Simulation summary

## CrMo2Zr2C5 (R3m), +2% strain applied along the [0001] axis
SevenNet-l3i5 (machine-learned potential) results
energy relative to the unstrained structure: 3.715 meV per atom
uniaxial normal stress (compression negative): 5.432 GPa

## Ni3Fe5 (I4/mmm)
DFT (PBEsol) results
net spin moment: 1.90 Bohr magnetons per atom
measured: Fe0.625Ni0.375 (alloy): saturation moment per atom 1.914 μB (2 K, mean moment, mainly fcc)

## HfSiO4 (Cmmm), +2.4% biaxial strain in the (010) plane
HSE06 hybrid DFT results
longest Hf–neighbour distance in the first coordination sphere: 2.085 Å
lattice strain perpendicular to the (010) planes: -0.352 %

## Al2Ga4As3P3 (P3m1)
WC results
atomic volume: 21.7 A^3/atom

## Al2La2Ge (Cmcm)
BLYP results
density of states within about 0.2 eV of the Fermi energy: 0.763 states/eV per atom

## ThSi2-type YSi2 (I41/amd), (110) biaxial strain, ε = -0.5%
DFT (PBEsol) results
density of states within about 0.2 eV of the Fermi energy: 0.413 states/eV per atom
energy relative to the unstrained structure: 0.555 meV per atom
average of the two in-plane principal stresses (tension taken as positive): -0.964 GPa

## delafossite ScAgO2
r2SCAN+D3(BJ) results
m_h* (harmonic average over directions): 0.707 m_0

## Ge2CdBi2 (I4/mmm)
PET-OMAD-S (machine-learned potential) results
remark: without LO-TO splitting
highest phonon wavenumber at q = 0 (without LO–TO splitting): 180 cm-1

## SnFeAg2S4 (Fmm2)
r2SCAN meta-GGA results
net spin moment: 0.00 Bohr magnetons per atom

## Cd2SrAs2 (P-3m1), +1.6% uniaxial deformation along [0001], cell otherwise fixed
TPSS results
calculated E_gap: 0.17 eV

## Pb5SSeTe3 (R3m)
SCAN results
remark: doubtful: it includes the strain energy of another functional's geometry
formation energy: -0.28 eV atom⁻¹

## Bi3InAg2 (Amm2), (001) biaxial strain, ε = +1.5%
MGGAC results
density of states within about 0.2 eV of the Fermi energy: 0.405 states/eV per atom

## MnKF2Cl2 (P4/mmm)
MACE-MPA-0 (machine-learned potential) results
atomic volume: 21.9 A^3/atom

## Ni5GeSi (P4/mmm), (110) biaxial strain, ε = +2%
r2SCAN meta-GGA results
atomic volume: 11.8 A^3/atom

## ZrHfSi4C6 (Cm)
TASK results
average electron effective mass: 0.33 m_0

## BaSrBi4O12 (C2/m), +1.6% biaxial strain in the (001) plane, other dimensions held
r2SCAN meta-GGA results
calculated lowest direct band-gap energy E_dir: 1.739 eV

## Al5As4Sb (I-4), +0.75% strain applied along the [001] axis
GFN1-xTB (tight binding) results
atomic volume: 22.4 A^3/atom

## Ga3PAs2 (Immm)
MACE-MPA-0 (machine-learned potential) results
atomic volume: 18.2 A^3/atom

## Al4In2As5Sb (P3m1), +1% biaxial strain parallel to (0001), zero out-of-plane strain
DFT (PBEsol) results
calculated lowest direct band-gap energy E_dir: 0.310 eV

## LiAu2Sb (P4/mmm)
PET-MAD-S 1.6 (machine-learned potential) results
Voigt–Reuss–Hill shear modulus: 16.99 GPa
VRH Young's modulus: 47.72 GPa
elastic constant C11: 85.20 GPa
elastic constant C12: 77.31 GPa
elastic constant C13: 73.62 GPa
elastic constant C33: 157.6 GPa

## Ca5BaO6 (C2/m), (001) biaxial strain, ε = +1.5%
SevenNet-l3i5 (machine-learned potential) results
energy relative to the unstrained structure: 4.016 meV per atom
average of the two in-plane principal stresses (tension taken as positive): 2.709 GPa

## Al8P5As3 (Amm2), Amm2 order with 38% unlike pairs
SOGGA11 results
formation energy: -0.71 eV atom⁻¹

## LiNbIrTl (F-43m), on the lattice of LiNbIrAl
DFT (PBEsol) results
m_h* (harmonic average over directions): 0.237 m_0
Voigt–Reuss–Hill shear modulus: 83.36 GPa
VRH Young's modulus: 226.7 GPa
elastic constant C11: 329.3 GPa
elastic constant C12: 239.2 GPa

## Ag2PtF6 (P-3m1)
PET-MAD-S 1.6 (machine-learned potential) results
frequency of the lowest Γ-point optical mode (negative values denote imaginary frequencies): -85.67 cm-1